An F atom (bonded to W; one of 6 alike) of intact adsorbed WF6 on β-Si$_3$N$_4$(10$\bar{1}$0) surface with 4.5 NH$_2$ and 4.5 NH groups per nm² (at a coverage of 0.76/nm²) was studied in r2SCAN ΔSCF on r2SCAN+rVV10 geometries (remark: not checked against measurements; a bond of the surface opens; less sure, as electrons probably drifted into a level that the hole pulls down), where its F 1s binding energy shift relative to F bonded to W in gas-phase WF$_6$ equals -4.53 eV and its final-state effect on the F 1s core-electron binding energy shift from F bonded to W in gaseous WF$_6$ equals -1.20 eV.

An F atom (bonded to C; F-C 1.34 Å; one of 3 alike) of intact adsorbed hexafluoroacetylacetone (enol) on hydroxylated monoclinic HfO2(001), with 7.6 bridging OH per nm² (coverage 0.95 per nm²) was studied in r2SCAN ΔSCF on r2SCAN+rVV10 geometries (remark: not checked against measurements; at best metastable, as a reacted form is lower), where its ΔE$_B$(F 1s) vs. F bonded to C in gas-phase Hhfac, mean of 3 alike atoms equals -1.42 eV, its initial-state part of the F 1s shift (relative to F bonded to C in gaseous Hhfac, a mean over 3 such atoms) equals -0.52 eV and its final-state (screening) part of the F 1s shift (relative to F bonded to C in gaseous Hhfac, a mean over 3 such atoms) equals -0.90 eV.

The Ca–F complex ($\mathrm{Ca_{Al}}$–$\mathrm{F_{O}}$) in corundum (Al$_2$O$_3$) (charge 0, atom: F with 3 Al at 1.83 to 2.17 Å, 1 Ca at 2.09 Å and 1 O at 2.34 Å, part of the defect) was studied in r2SCAN ΔSCF (remark: such values missed their lab check, which had only other elements), where its F 1s XPS chemical shift vs. F on the O site (q = +1) equals -0.36 eV, its initial-state component of the F 1s XPS chemical shift, referenced to fluorine substituting for oxygen in the +1 charge state equals -0.58 eV and its final-state component of the F 1s CLS (vs. F_O with q = +1) equals 0.22 eV.

An F atom (bonded to Si of the surface; 1.4 Å below the adsorbate-free surface's top heavy atom) of reacted SF4 (split into F2S (with no bond to the surface) and 2 × F (on Si)) on Si(100)-(2×1):Cl with Cl–Si–Si–Cl dimers (at a coverage of 0.85/nm²) was studied in HSE06 ΔSCF on r2SCAN+rVV10 geometries (remark: not checked against measurements; other products may be lower), where its core-level F 1s binding-energy shift relative to F bonded to S in gaseous SF$_4$, a mean over 4 such atoms equals -2.40 eV.

An F atom (bonded to Si of the surface) of reacted ClF3 (split into ClF2HO (with OH from the slab, with no bond to the surface) and F (on Si)) on α-cristobalite SiO$_2$(101) surface with 4.9 single silanol groups per nm² (at a coverage of 0.61/nm²) was studied in r2SCAN ΔSCF on r2SCAN+rVV10 geometries (remark: not checked against measurements; other products may be lower), where its core-level F 1s binding-energy shift relative to F bonded to Cl in gaseous ClF$_3$, a mean over 3 such atoms equals -0.63 eV, its ΔBE_i(F 1s) vs. gas-phase ClF$_3$ (F bonded to Cl), mean over 3 such atoms equals -0.78 eV and its final-state (screening) contribution to the F 1s binding-energy shift relative to F bonded to Cl in gaseous ClF$_3$, averaged over 3 such atoms equals 0.15 eV.